Calculated properties

We ran DFT (PBEsol) on a substitutional boron impurity at the gallium site (site 1 of 2) in ZnGa4GeN6 (space group Cm) (sublattice concentration 1/12) (remark: doubtful: the cell isn't fully relaxed) and found that its substitution energy is 0.54 eV.